DFT results

When Pt1 Zn5 in Cmmm, orthorhombic is calculated with r2SCAN, the states at Fermi level with spin-orbit coupling is 0.24 per eV per atom and the cohesive energy with spin-orbit coupling is 2.34 eV/atom.